[dielectric-dependent PBE0] amorphous Mg₀.₆Y₀.₄O₁.₂ on GaN (remark: a learned potential made the glass): theoretical band-gap energy of the gate insulator = 5.74 eV
[dielectric-dependent PBE0] amorphous Nb₀.₇Mg₀.₃O₂.₀₅ on GaN (remark: a learned potential made the glass): theoretical band-gap energy of the gate insulator = 5.54 eV
[dielectric-dependent PBE0] amorphous Al₂Sr₂O₅ on GaN (remark: a learned potential made the glass): theoretical band-gap energy of the gate insulator = 6.14 eV
[dielectric-dependent PBE0] amorphous Ba0.5Nb0.5O1.27N0.32 on 4H-SiC (remark: a learned potential made the glass): theoretical band-gap energy of the gate insulator = 5.01 eV